Simulation summary

Calculations on the F–Ni pair (neutral atoms, isolated) (most stable electronic state found, E = 0 for the dissociated atoms) with scalar-relativistic CCSD(T) (remark: not checked against measurements) yield a two-body interaction energy at 0.4 Å separation of 967.0 eV, a two-body interaction energy at 0.45 Å separation of 670.3 eV, a two-body interaction energy at 0.5 Å separation of 474.7 eV, a two-body interaction energy at 0.6 Å separation of 254.0 eV, a two-body interaction energy at 0.7 Å separation of 145.3 eV and a two-body interaction energy at 0.8 Å separation of 86.38 eV. Calculations on HfI4 adsorbed on amorphous HfO2 with 6.7 OH per nm² (coverage 0.84 per nm², intact) with rev-vdW-DF2//r2SCAN+rVV10 (remark: not checked against measurements; one small patch, and a learned potential made the glass) yield an E_ads (negative for stable adsorption) of -2.40 eV. Calculations on the gas-phase fragmentation of IrI4⁺ to I⁺ and neutral IrI3 with ωB97M-V//ωB97X-D3(BJ) (remark: not checked against measurements; includes a large, rough spin-orbit shift; a ground state's spin is unsure) yield an energy of dissociation at 0 K of 3.69 eV. With LAK on r2SCAN geometries, we obtain for a Ga atom (bonded to 4 O; 3.96 Å from the defect) at interstitial H (charge -1; as a hydroxyl; nearest metals Zn at 2.3 Å, Zn at 2.3 Å, Zn at 2.5 Å, In at 2.7 Å and In at 3.1 Å) in amorphous oxide with a metal composition of In:Ga:Zn = 4:2:3 (remark: such values missed their lab check; a learned potential made the glass; it may ionize in a larger cell; metals trap two of the electrons, and in HSE06 such forms are almost never as stable as charge +1) a ⁷¹Ga QCC (C_Q) of 21.0 MHz. Calculations on InP (F-43m) with O on 6.25% of the P sites (1.2×10²¹ cm⁻³) (periodic array of neutral dopants, at the undoped r2SCAN+rVV10 lattice, no spin-orbit coupling) with TASK on r2SCAN geometries (remark: not checked against measurements) yield a computed E_g (undoped host) of 1.835 eV. Calculations on a 5-layer stack of BN in Ab Ca Ab Bc Ca stacking (stacking written from the bottom layer up, anion sites capitalized) with HSE06 on r2SCAN+rVV10 geometries (remark: not checked against measurements) yield an energy of the conduction band bottom at M with the top-side vacuum level set to zero of -0.862 eV, a CBM weight on layer 1 from the bottom of 1 %, a CBM weight on layer 2 from the bottom of 7 %, a CBM weight on layer 3 from the bottom of 23 %, a CBM weight on layer 4 from the bottom of 40 % and a CBM weight on layer 5 from the bottom of 29 %. Calculations on WCl5 adsorbed on a full inhibitor layer of bis(dimethylamino)dimethylsilane (bound by SiMe2(NMe2)2 → SiC4H12N* + C2H6N*; 1.3 per nm²) on bare (110) face of tungsten (supercell area of 1.48 nm²) with optB88-vdW//r2SCAN+rVV10 (remark: not checked against measurements; it binds more strongly between the inhibitors; the adsorbed precursor is ionized, so this holds only at about one per cell) yield a ΔE_ads for the molecularly adsorbed state (negative = stable) of -1.39 eV. Calculations on a Zn atom (bonded to 4 O; 2.37 Å from the defect) at interstitial H (charge +1; as a hydroxyl; nearest metals Zn at 2.4 Å, Zn at 2.4 Å, Zn at 2.4 Å, Ga at 2.4 Å and In at 2.7 Å) in low-density non-crystalline InGaZnO4 (mass density 5.53 g/cm³) with r2SCAN (remark: such values missed their lab check; a learned potential made the glass) yield a ⁶⁷Zn NMR quadrupolar coupling parameter C_Q of 25.5 MHz and a η (EFG) of 0.62. Calculations on gaseous PdCl2⁺ (quartet, cation of: palladium dichloride) with ωB97X-D3(BJ) yield a ZPE correction of 0.049 eV. Calculations on the gas-phase dissociation InCl(NMe2)2 → In(NMe2)2 + Cl with ωB97M-V//ωB97X-D3(BJ) (remark: not checked against measurements) yield a bond dissociation energy D_0 of 4.09 eV. Calculations on polar orthorhombic (Pca21) ZrO2 ((001) film at -3% biaxial strain, uniform polarization reversal with the polar and spacer layers swapping roles) with r2SCAN+rVV10 yield a mean anion displacement relative to the cations of 0.630 angstrom and a Z* of an anion averaged over its travel of -2.08 e. Calculations on the aqueous equilibrium [TaO(OH)4(H2O)]⁻ ⇌ [TaO(OH)5]²⁻ + H⁺ with ωB97M-V/C-PCM//B3LYP-D4 with no outer waters and a literature proton hydration energy (remark: the same calculation in ωB97M-V/SMD missed its lab check) yield a pK_a at 25 °C of 16.3. With PBEsol (partly with r2SCAN force constants) + T-matrix and Boltzmann transport, we obtain for substitutional phosphorus on the oxygen site (P_{O}) in β-gallium oxide [C2/m, No. 12] (3-fold O site (bonded to 2 tetrahedral Ga), q = +1, off-site P, without phonon–carrier scattering, defect density 1e20 cm⁻³, orientational average) (remark: the same calculation in r2SCAN missed its lab check on dopants that give free carriers; the defect's scattering is probably a little low) a thermal conductivity (lattice part, 200 K) of 20.4 W/mK, a thermal conductivity (lattice part, 400 K) of 10.3 W/mK and a thermal conductivity (lattice part, 600 K) of 7.03 W/mK. With PBEsol, we obtain for a (243) slab of rhodium (Rh) [Fm-3m, No. 225] (non-reconstructed, misoriented from the (111) plane) (remark: not checked against measurements) a surface energy per unit area of 2.81 J/m2. Calculations on the etch step *ReF4 + *F → ReF5(g) (the Re is an adatom, and takes F from the terrace) on Re(0001) + 1.0 F nm⁻² (terrace) (cell area 1.05 nm²) with r2SCAN+rVV10 (remark: the open-shell product is less sure) yield a ZPE correction to the reaction energy toward the non-interacting products of -0.01 eV. Calculations on an O atom (bonded to 3 Zn at 1.90 to 1.94 Å) (the higher in coupling of 2 such) in amorphous ternary oxide containing gallium and zinc in a mole ratio of 1 to 5 (pristine, quenched model 1) with r2SCAN with semicore states (remark: such values missed their lab check; a learned potential made the glass) yield a ¹⁷O C_Q of 4.51 MHz.